| formula | space group | method | result | experiment |
|---|---|---|---|---|
| SrSm2BeO5 | C2221 | HSE06 | crystallographic density D_x 7.18 g/cm3; ΔE vs. competing phases 50 meV atom⁻¹ | - |
| Cs5FeO3I | Amm2 | GGA-PBE | crystallographic density D_x 3.92 g/cm3; ΔE vs. competing phases -4 meV atom⁻¹; cohesive energy E_c 3.17 eV per atom | - |
| LiAsO3 | C2/c | r2SCAN+D4 | crystallographic density D_x 3.79 g/cm3; ΔE vs. competing phases 39 meV atom⁻¹ | density = 3.66 g/cm³ (single crystal, pycnometry) |
| K2ZrP2 | Ibam | GGA-PBE | crystallographic density D_x 2.36 g/cm3; ΔE vs. competing phases 44 meV atom⁻¹; cohesive energy E_c 3.70 eV per atom | - |
| Ca2Fe3Sb2O12 | C2/m | r2SCAN+U | crystallographic density D_x 4.58 g/cm3; ΔE vs. competing phases 79 meV atom⁻¹ | - |
| MgMn6In4Ge2 | Amm2 | r²SCAN | crystallographic density D_x 6.86 g/cm3; ΔE vs. competing phases 58 meV atom⁻¹; cohesive energy E_c 3.04 eV per atom; DOS at E_F 0.37 per eV per atom | - |
| Cu2CrVO4 | P2/m | r2SCAN+U | crystallographic density D_x 5.50 g/cm3 | - |
| BaBeSi2O6 | Cc | r²SCAN | crystallographic density D_x 4.08 g/cm3; ΔE vs. competing phases 96 meV atom⁻¹; cohesive energy E_c 6.29 eV per atom | - |
| Ac2ZrS5 | Pbam | r²SCAN | crystallographic density D_x 5.98 g/cm3; ΔE vs. competing phases 30 meV atom⁻¹; cohesive energy E_c 5.72 eV per atom | - |
| Mn3ScO6 | P1 | r2SCAN+U+rVV10 | crystallographic density D_x 4.79 g/cm3; ΔE vs. competing phases 60 meV atom⁻¹ | - |
| Mn2GeP | P-6m2 | r²SCAN | crystallographic density D_x 5.83 g/cm3; ΔE vs. competing phases 55 meV atom⁻¹; cohesive energy E_c 3.79 eV per atom; DOS at E_F 0.42 per eV per atom | - |
| La2MnPdO6 | P21/c | r2SCAN+U | crystallographic density D_x 7.07 g/cm3 | - |
| CaCoSi | P4/nmm | r²SCAN | crystallographic density D_x 3.86 g/cm3; ΔE vs. competing phases 8 meV atom⁻¹; cohesive energy E_c 4.30 eV per atom; DOS at E_F 0.43 per eV per atom | - |
| SnGe4Te5 | Cm | r2SCAN+rVV10 | crystallographic density D_x 6.11 g/cm3; cohesive energy E_c 3.30 eV per atom | - |
| KLiMoO4 | P63 | r²SCAN | crystallographic density D_x 2.84 g/cm3; ΔE vs. competing phases 13 meV atom⁻¹; cohesive energy E_c 5.06 eV per atom | - |
| YFe2O4 | P21/m | r2SCAN+U | crystallographic density D_x 4.98 g/cm3; ΔE vs. competing phases 36 meV atom⁻¹ | - |
| Y2PtC | R-3m | r²SCAN | crystallographic density D_x 8.13 g/cm3; ΔE vs. competing phases 164 meV atom⁻¹; cohesive energy E_c 6.12 eV per atom; DOS at E_F 0.01 per eV per atom | - |
| Zn2Ni3OsO8 | R-3m | r²SCAN | crystallographic density D_x 7.06 g/cm3; ΔE vs. competing phases 3 meV atom⁻¹; cohesive energy E_c 4.71 eV per atom; DOS at E_F 0.26 per eV per atom | - |
| VCoAs | Pnma | r²SCAN | crystallographic density D_x 7.95 g/cm3; ΔE vs. competing phases -5 meV atom⁻¹; cohesive energy E_c 4.53 eV per atom | - |
| LiHf2Zr3Ga3 | P63/mcm | r²SCAN | crystallographic density D_x 8.19 g/cm3; ΔE vs. competing phases 57 meV atom⁻¹; cohesive energy E_c 4.88 eV per atom; DOS at E_F 0.73 per eV per atom | - |
| Cs3FeCl2F4 | P4/mmm | r2SCAN+U+rVV10 | crystallographic density D_x 4.32 g/cm3; ΔE vs. competing phases 2 meV atom⁻¹ | - |
| UOTe | P4/nmm | r2SCAN+rVV10 | crystallographic density D_x 10.44 g/cm3; cohesive energy E_c 6.20 eV per atom; DOS at E_F 0.17 per eV per atom | density = 10.55 g/cm³ (tetragonal) |
| BiMnO3 | R3 | r2SCAN+U | crystallographic density D_x 8.33 g/cm3; ΔE vs. competing phases 27 meV atom⁻¹; DOS at E_F 0.04 per eV per atom | BiMnO3 (perovskite): density = 8.43 g/cm³ (from unit-cell volume) |
| Ra(IO3)2 | C2/c | GGA-PBE | crystallographic density D_x 5.09 g/cm3; cohesive energy E_c 3.54 eV per atom | - |
| NiAsP | Cc | r²SCAN | crystallographic density D_x 5.63 g/cm3; ΔE vs. competing phases 80 meV atom⁻¹; cohesive energy E_c 3.91 eV per atom | - |
| FeScO3 | Pm-3m | r2SCAN+U | crystallographic density D_x 4.53 g/cm3; ΔE vs. competing phases 739 meV atom⁻¹ | - |
| LaPtP | P63/mmc | HSE06 | crystallographic density D_x 9.64 g/cm3; ΔE vs. competing phases -103 meV atom⁻¹ | - |
| Na5LiAs2 | Pmmn | GGA-PBE | crystallographic density D_x 2.37 g/cm3; ΔE vs. competing phases 11 meV atom⁻¹; cohesive energy E_c 2.08 eV per atom | - |
| PmO(NO3) | Pmmn | rev-vdW-DF2 | crystallographic density D_x 5.10 g/cm3; ΔE vs. competing phases -74 meV atom⁻¹ | - |
| NaSb3F10 | Cm | r2SCAN+D3 | crystallographic density D_x 4.23 g/cm3; ΔE vs. competing phases 56 meV atom⁻¹ | NaSb3F10 (P63): density = 4.23 g/cm³ (measured density) |
| Cs2OsO4F2 | Imm2 | r2SCAN+rVV10 | crystallographic density D_x 5.16 g/cm3; ΔE vs. competing phases -62 meV atom⁻¹; cohesive energy E_c 4.52 eV per atom | - |
| TaNiBe2B2 | Cmmm | r²SCAN | crystallographic density D_x 8.75 g/cm3; ΔE vs. competing phases 234 meV atom⁻¹; cohesive energy E_c 5.76 eV per atom; DOS at E_F 0.32 per eV per atom | - |